Task: estimate the hybrid DFT (HSE06) result for interstitial Pd in rhombohedral YOF (R-3m).
Answer: Pd–O nearest-neighbour bond length for charge +4 2.04 Å, Pd–O nearest-neighbour bond length for charge +3 2.06 Å, Pd–O nearest-neighbour bond length for charge +2 2.07 Å, Pd–O nearest-neighbour bond length for charge +1 2.13 Å, Pd–O nearest-neighbour bond length for charge 0 2.18 Å and Pd–F nearest-neighbour bond length for charge -2 2.52 Å